{"compound": "orthorhombic BaScGe₂", "space_group": "Cmcm, #63", "method": "GGA-PBEsol", "volume per atom [Å3/atom]": 26.4}
{"compound": "trigonal Sr₃Ru₂Sb₄O₁₈", "space_group": "P-31m, #162", "method": "r²SCAN", "volume per atom [Å3/atom]": 14.3}